{"formula": "anatase-type ZrO2", "case": "+3% biaxial (001) strain at constant perpendicular cell length", "xc": "PET-OMat-S (machine-learned potential)", "energy difference ΔE with respect to the unstrained lattice [meV atom⁻¹]": 31.18, "mean in-plane normal stress in the tension-positive convention [GPa]": 10.61}
{"formula": "WMo3S3Se5", "sg": "P3m1, trigonal", "case": "+0.8% (0001) biaxial strain", "xc": "PBE+D3(BJ)", "strain component in the direction normal to (0001) [%]": -0.294}
{"formula": "AgInBr2I2", "sg": "P2/m", "xc": "MACE-MPA-0+D3(BJ) (machine-learned potential)", "E_f [eV atom⁻¹]": -0.8}
{"formula": "tetragonal Sr2MgWO6", "xc": "PBEsol", "E_f [eV atom⁻¹]": -2.9}
{"formula": "YSc4GaN6 (yttrium scandium gallium nitride)", "sg": "C2, monoclinic", "case": "lattice fixed to that of YSc4InN6", "xc": "r2SCAN", "harmonic mean of the directional hole effective masses [m0]": 0.411}
{"formula": "Li2TaNbO6 (lithium tantalum niobium oxide)", "sg": "R3, rhombohedral", "case": "uniaxial strain ∥ [0001]: +2%, transverse dimensions constant", "xc": "PBEsol", "harmonic mean of the directional hole effective masses [m0]": 1.849, "energy difference ΔE with respect to the unstrained lattice [meV atom⁻¹]": 2.903, "uniaxial stress (+ tensile, − compressive) [GPa]": 4.935}
{"formula": "ZnGeO2", "sg": "P4/nmm", "xc": "PW91", "N(E) within ~0.2 eV of EF [states/eV per atom]": 0.145}
{"formula": "ErS2 (erbium sulfide)", "sg": "P4/nmm, tetragonal", "xc": "HSE06", "maximum local spin moment [μB]": 2.991}
{"formula": "NaSnP (sodium tin phosphide)", "sg": "P63mc, hexagonal", "case": "+1% (10-10) biaxial strain", "xc": "PET-OMAD-S (machine-learned potential)", "energy difference ΔE with respect to the unstrained lattice [meV atom⁻¹]": 0.992, "mean in-plane normal stress in the tension-positive convention [GPa]": 0.622}
{"formula": "WMoSe4 (tungsten molybdenum selenide)", "case": "2D sheet, uniaxial ΔL/L0 = +1.5% along the in-plane direction orthogonal to a shortest lattice vector", "xc": "MACE-MPA-0 (machine-learned potential)", "remark": "without LO-TO splitting", "highest phonon wavenumber at q = 0 (without LO–TO splitting) [1/cm]": 314}
{"formula": "Sc3AlO6 (scandium aluminum oxide)", "sg": "R3, rhombohedral", "xc": "PBE", "remark": "doubtful", "average electron effective mass [m0]": 2.62}
{"formula": "SnSiGe2", "sg": "R3m, rhombohedral", "case": "-3% (0001) biaxial strain", "xc": "PBEsol", "strain component in the direction normal to (0001) [%]": 1.594}